Calculated properties

With GLLB-SC, we obtain for a two-dimensional structure of AlSe (uniaxial strain of +1.5% parallel to the shortest primitive vector) an electron band mass of 0.36 m_0. With GGA-PBE, we obtain for Li<sub>8</sub>SiGeO<sub>8</sub> (space group #38) (ε_[010] = +0.5%, uniaxial) an electron band mass of 0.65 m_0. Calculations on CdMg<sub>6</sub>Se<sub>2</sub>Te<sub>5</sub> (space group #160) with GGA-PBE yield an electron band mass of 0.17 m_0. Calculations on MgZnSi<sub>2</sub>N<sub>4</sub> (space group #4) (ε_[100] = +1.6%, uniaxial) with PBE+D3 yield an electron band mass of 0.35 m_0. In experiments on Si3N4 (amorphous), the electron mass is 0.5 m_e (film, approximate value). With GGA-PBEsol, we obtain for gamma-Si<sub>3</sub>N<sub>4</sub> (space group #227) (under an applied pressure of 6 GPa) an electron band mass of 0.38 m_0. With GGA-PBE, we obtain for Cs<sub>3</sub>Bi (space group #225) (under an applied pressure of 2 GPa) an electron band mass of 0.15 m_0. With PBE+D3(BJ), we obtain for Ga5Al3Se8 (space group P3m1) (-1% biaxial strain in the (0001) plane) an electron band mass of 0.51 m_0. Calculations on SnSi<sub>5</sub>C<sub>4</sub>Ge<sub>2</sub> (space group #146) with GGA-PBEsol yield an electron band mass of 0.35 m_0. Calculations on HfZrS2Se2 (space group P3m1) (+2.4% biaxial strain in the (0001) plane, other dimensions held) with GLLB-SC yield an electron band mass of 0.71 m_0. Calculations on NaAgClBr (space group #160) with r²SCAN yield an electron band mass of 0.33 m_0. With GGA-PBE, we obtain for Sr<sub>2</sub>PbTiO<sub>6</sub> (space group #99) ([110]–[001] shear strain: +1.5%) an electron band mass of 0.34 m_0. Calculations on Y<sub>2</sub>AlInN<sub>4</sub> (space group #119) with GGA-PBE (remark: doubtful) yield an electron band mass of 0.41 m_0. Calculations on TaVNb<sub>2</sub>O<sub>10</sub> (space group #8) with r²SCAN (remark: doubtful: the cells may differ in a second way, such as a distortion that only some of them made, so their differences needn't come from the stated change) yield an electron band mass of 0.89 m_0. With GGA-PBE, we obtain for SrCaSn<sub>2</sub>O<sub>6</sub> (space group #123) an electron band mass of 0.19 m_0. Calculations on YGaN<sub>2</sub> (space group #156) with r²SCAN yield an electron band mass of 0.15 m_0. Calculations on Pb<sub>2</sub>HfTiO<sub>6</sub> (space group #123) with GGA-PBE (remark: doubtful) yield an electron band mass of 0.28 m_0.